- La₂ReO₄Cl₂ (space group Cmmm), (1 0 0) slab: r2SCAN+rVV10 ionization energy 5.5 eV
- V₂SiO₄ (space group Pmma): r²SCAN (remark: the magnetic order is undecided) largest atomic moment 2.10 μB, magnetisation 0.00 T, lead of parallel spins over the best other order -396 meV per magnetic atom
- CaO₃ (space group P4̄2₁m): HSE computed band gap 4.8 eV
- NbCu₂Au₁₅In₂ (space group C2/m), (3 2 1̄) slab: r²SCAN (remark: on (32−1), with the saddle 0.27 eV below the gas) barrier to splitting gaseous H2 in r2SCAN 0 eV
- AgTaO3 (space group R-3c), (10-11) surface: r²SCAN surface energy 1.0 J/m2
- A15 Zr₃Hg: r²SCAN bulk modulus 110 GPa
- Ca2PN3 (space group Cmce): r²SCAN density 3.38 g/cm³, cohesive energy 4.98 eV/atom
- Cu₁₁Hg₆ZnSn₅BTe₂₄ (space group P1): r²SCAN formation energy -0.2 eV/atom